## Heusler Co<sub>2</sub>NiGe [Fm-3m, No. 225]
MACE-MPA-0 (machine-learned potential) results
lowest Γ-point phonon frequency excluding acoustic modes (imaginary reported as negative): 175.8 cm^-1

## HfSrC<sub>4</sub> [C2/m, No. 12]
PBEsol results
lowest Γ-point phonon frequency excluding acoustic modes (imaginary reported as negative): 93.74 cm^-1

## Zn<sub>2</sub>Hg<sub>2</sub>CdS<sub>5</sub> [Imm2, No. 44]
Stillinger-Weber (force field) results
lowest Γ-point phonon frequency excluding acoustic modes (imaginary reported as negative): 53.86 cm^-1

## MgPb2SSe2 [P-3m1]
PBE results
lowest Γ-point phonon frequency excluding acoustic modes (imaginary reported as negative): 45.46 cm^-1

## CdI2-type platinum diselenide, +0.8% biaxial strain in the (0001) plane
PBE+D3(BJ) results
lowest Γ-point phonon frequency excluding acoustic modes (imaginary reported as negative): 157.8 cm^-1

## In<sub>3</sub>B<sub>4</sub>As<sub>3</sub>Sb<sub>4</sub> [R3m, No. 160]
PET-OMAD-S (machine-learned potential) results
lowest Γ-point phonon frequency excluding acoustic modes (imaginary reported as negative): 17.00 cm^-1

## SnGeO<sub>4</sub> [Cmmm, No. 65], +0.5% uniaxial strain along [100]
CHGNet 0.3.0 (machine-learned potential) results
lowest Γ-point phonon frequency excluding acoustic modes (imaginary reported as negative): 103.0 cm^-1

## SnSi<sub>2</sub>Ge<sub>3</sub> [I-4m2, No. 119], +2% biaxial strain in the (001) plane
PET-OMat-S (machine-learned potential) results
lowest Γ-point phonon frequency excluding acoustic modes (imaginary reported as negative): 61.88 cm^-1

## Cd<sub>4</sub>S<sub>3</sub>Te [P3m1, No. 156]
MACE-MPA-0 (machine-learned potential) results
lowest Γ-point phonon frequency excluding acoustic modes (imaginary reported as negative): 26.94 cm^-1

## Al<sub>7</sub>N<sub>2</sub>P<sub>3</sub>As<sub>2</sub> [Imm2, No. 44]
GFN1-xTB (tight binding) results
lowest Γ-point phonon frequency excluding acoustic modes (imaginary reported as negative): 47.18 cm^-1

## Rh<sub>2</sub>Th [P6<sub>3</sub>/mmc, No. 194], at 1.5 GPa
PBEsol results
lowest Γ-point phonon frequency excluding acoustic modes (imaginary reported as negative): 64.60 cm^-1

## antimony telluride (Sb<sub>2</sub>Te<sub>3</sub>) [R-3m, No. 166], +2% biaxial strain in the (0001) plane
CHGNet 0.3.0+D3(BJ) (machine-learned potential) results
lowest Γ-point phonon frequency excluding acoustic modes (imaginary reported as negative): 19.43 cm^-1

## Pt<sub>6</sub>Ge<sub>2</sub>Si [P-6, No. 174]
PBEsol results
lowest Γ-point phonon frequency excluding acoustic modes (imaginary reported as negative): -30.10 cm^-1

## Sb<sub>2</sub>STe<sub>2</sub> [R3m, No. 160], +1% biaxial strain in the (0001) plane, other dimensions held
PBE+D3(BJ) results
lowest Γ-point phonon frequency excluding acoustic modes (imaginary reported as negative): 49.03 cm^-1

## Zr<sub>2</sub>InRbO<sub>6</sub> [I-42m, No. 121], at 4 GPa
PBE results
lowest Γ-point phonon frequency excluding acoustic modes (imaginary reported as negative): -145.8 cm^-1

## zinc-blende ZnS [F-43m], +2% uniaxial strain along [111]
PET-MAD-S 1.6 (machine-learned potential) results
lowest Γ-point phonon frequency excluding acoustic modes (imaginary reported as negative): 268.0 cm^-1

## Cr4AlN3 [P63/mmc]
PET-OMat-S (machine-learned potential) results
lowest Γ-point phonon frequency excluding acoustic modes (imaginary reported as negative): 51.73 cm^-1

## rutile (titanium dioxide), +1% uniaxial strain along [001]
MACE-MPA-0 (machine-learned potential) results
lowest Γ-point phonon frequency excluding acoustic modes (imaginary reported as negative): -137.2 cm^-1

## B1 aluminum nitride, +0.8% biaxial strain in the (111) plane
PBE+D4 results
lowest Γ-point phonon frequency excluding acoustic modes (imaginary reported as negative): 459.5 cm^-1

## Sn2SO5 [C2/m]
MACE-MPA-0 (machine-learned potential) results
lowest Γ-point phonon frequency excluding acoustic modes (imaginary reported as negative): 22.38 cm^-1

## Ga3Al2As5 [R3m]
PBE results
lowest Γ-point phonon frequency excluding acoustic modes (imaginary reported as negative): 43.34 cm^-1

## AlZr<sub>6</sub>SiC<sub>4</sub> [P-6m2, No. 187]
PET-OMat-S (machine-learned potential) results
lowest Γ-point phonon frequency excluding acoustic modes (imaginary reported as negative): 54.92 cm^-1

## Sc<sub>2</sub>BeP<sub>2</sub>Te [P-6m2, No. 187], on the lattice of BeSc2P2Se
PET-OMat-S (machine-learned potential) results
lowest Γ-point phonon frequency excluding acoustic modes (imaginary reported as negative): 55.21 cm^-1

## InScN<sub>2</sub> [P3m1, No. 156]
PBEsol results
lowest Γ-point phonon frequency excluding acoustic modes (imaginary reported as negative): 121.8 cm^-1
mean high-frequency relative permittivity: 6.930
zero-frequency electronic refractive index (directional average): 2.632

## ZrHf [P-6m2, No. 187], +2% biaxial strain in the (0001) plane
PBEsol results
lowest Γ-point phonon frequency excluding acoustic modes (imaginary reported as negative): 85.49 cm^-1

## bismuth tellurochloride (BiTeCl) [P6<sub>3</sub>mc, No. 186]
revPBE+D3(BJ) results
lowest Γ-point phonon frequency excluding acoustic modes (imaginary reported as negative): 25.03 cm^-1

## wurtzite cadmium sulfide
MACE-MPA-0 (machine-learned potential) results
lowest Γ-point phonon frequency excluding acoustic modes (imaginary reported as negative): 40.05 cm^-1

## Al<sub>3</sub>ScC<sub>3</sub> [P6<sub>3</sub>/mmc, No. 194]
PBEsol results
lowest Γ-point phonon frequency excluding acoustic modes (imaginary reported as negative): 72.09 cm^-1

## L12 Ru<sub>3</sub>Nb, at 7.5 GPa
MACE-MPA-0 (machine-learned potential) results
lowest Γ-point phonon frequency excluding acoustic modes (imaginary reported as negative): 84.49 cm^-1

## AlAsO4 [P3221]
PBE+D3(BJ) results
lowest Γ-point phonon frequency excluding acoustic modes (imaginary reported as negative): 50.40 cm^-1

## Ge3Si [P-3m1], +2% biaxial strain in the (11-20) plane
PET-OMAD-S (machine-learned potential) results
lowest Γ-point phonon frequency excluding acoustic modes (imaginary reported as negative): 50.36 cm^-1

## Ta2O5 [Cmmm], started as P2/m
LDA results
lowest Γ-point phonon frequency excluding acoustic modes (imaginary reported as negative): 23.74 cm^-1
mean high-frequency relative permittivity: 5.511
zero-frequency electronic refractive index (directional average): 2.348
experiment: Ta2O5 (phase not stated): electronic permittivity = 4.84 (refractive index squared), refractive index = 2.28 (at 400 nm)